Simulation summary

| compound | case | method | remark | desorption energy (E_des) of the etch product [eV] |
|---|---|---|---|---|
| adsorbate-free m-ZrO₂(1̄11) | reaction Zr(CH3COO)4* + 4 H* (on O) → Zr vacancy holding 4 H + Zr(CH3COO)4(g) at a top Zr atom (originally bonded to 6 O), cell area 1.33 nm² | RPBE//r²SCAN+rVV10 | not checked against measurements; a state may be metastable | 0.51 |
| LaCl₃(101̄0) | reaction La(NMe3)* + 3 Cl* → La vacancy + LaCl3(NMe3)(g) at a top La atom (originally bonded to 8 Cl), cell area 1.96 nm² | HSE06-D3(BJ)//r²SCAN+rVV10 | not checked against measurements | 4.64 |
| ZrF₄ (β polymorph), (100) surface | reaction Zr(tfac)3* + F* → Zr vacancy + ZrF(tfac)3(g) (tfac = trifluoroacetylacetonate) at a top Zr atom (originally bonded to 6 F), cell area 1.54 nm² | r²SCAN+rVV10 | not checked against measurements; a state may be metastable; crowded by its periodic images | 4.06 |
| YF3(010) with one added YF3 unit | reaction Y(acac)* + 2 F* → YF2(acac)(g) at the added Y atom (originally bonded to 6 F), 1.66 nm² cell | rev-vdW-DF2//r²SCAN+rVV10 | not checked against measurements | 2.58 |
| amorphous SiO2 with 1.4 free OH per nm² | reaction Si(SCH3)4* + 4 H* (on O) → Si vacancy holding 4 H + Si(SCH3)4(g) at a top Si atom (originally bonded to 4 O), 1.45 nm² cell | r²SCAN+rVV10 | not checked against measurements; a state may be metastable; another Si also takes a fifth neighbour, which the equation doesn't show; one patch of a glass that a learned potential made; the site is in a strained three-membered ring; the surface is metastable, as it has a lower form | 1.24 |
| CoCl₂(101̄4) plus one CoCl₂ unit | reaction Co(PEt3)2* + 2 Cl* → CoCl2(PEt3)2(g) at the added Co atom (originally bonded to 4 Cl), cell area 1.49 nm² | ωB97M-V//r²SCAN+rVV10 | not checked against measurements; another spin state is close in energy | 2.16 |
| 5-coordinate surface site on α-AlF₃(011̄2) | reaction Al(CF3COO)3* → Al vacancy + Al(CF3COO)3(g) at a top Al atom (originally bonded to 5 F), cell area 1.92 nm² | r²SCAN+rVV10 | not checked against measurements; a state may be metastable | 5.52 |
| PbF₂ (β polymorph), (111) surface | reaction Pb(NH3)2* + 2 F* → Pb vacancy + PbF2(NH3)2(g) at a top Pb atom (originally bonded to 7 F), cell area 1.35 nm² | HSE06-D3(BJ)//r²SCAN+rVV10 | not checked against measurements; a state may be metastable; the vacancy's form may be peculiar to r2SCAN+rVV10 | 2.59 |